With DFT-PBEsol, we obtain for AuAg6In2 in C2/m, no. 12 a density of states within about 0.4 eV of the Fermi level of 0.277 states/eV per atom, a shear modulus (Hill average) of 27.21 GPa, a Young's modulus (Hill average) of 75.43 GPa, a Poisson's ratio (Hill average) of 0.386, a longitudinal speed of sound in a polycrystal of 3.616 km/s and a transverse speed of sound in a polycrystal of 1.556 km/s.